Calculated properties

Cu₅Rh (101̄0) surface [R32], film thickness 5.1 Å by r2SCAN+SOC => mean density of states in a window of roughly ±0.2 eV centred on EF 0.556 states/eV per atom